Crystal  Symmetry  Functional  Distance to the next valence band [eV]
NaBr11  P-1  r2SCAN+rVV10  0.05
orthorhombic CaSc2S4  Pnma  r2SCAN  0.12
triclinic C16H14BrNO2S2  P-1  r2SCAN+rVV10  0.03
Sr4GeI4  C2/m  r2SCAN+rVV10  0.60
monoclinic C5H3BrOS  P21/c  r2SCAN+rVV10  0.00
Sr3PbS4  Pmmm  r2SCAN+rVV10  0.97
monoclinic (NH4)2PO3F·H2O  P21/c  r2SCAN+rVV10  0.00
orthorhombic SrTbCuS3  Cmcm  r2SCAN  0.00
triclinic C28H18N6O10Zn2  P-1  r2SCAN+rVV10  0.14
monoclinic Rb4AgI2Br  P2/m  r2SCAN+rVV10  1.84
monoclinic CdTiSiO5  C2/c  r2SCAN  0.06
rocksalt rubidium bromide  -  r2SCAN+rVV10  0.00
rhombohedral K4La3PrSe8  R-3m  r2SCAN+rVV10  0.00
Tl2AgI3  R-3  r2SCAN+rVV10  0.01
Rb4AuOBr  I4mm  r2SCAN+rVV10  0.00
monoclinic ordered K1.5Na0.5InBr3  C2/m  r2SCAN+rVV10  0.00